the gas-phase dissociative electron attachment e⁻ + Hf(OMe)4(OH2) → Hf(OMe)4⁻ + H2O by B2GP-PLYP-D3(BJ)//ωB97X-D3(BJ) (remark: not checked against measurements) → thermochemical reaction threshold ΔE(0 K) 1.24 eV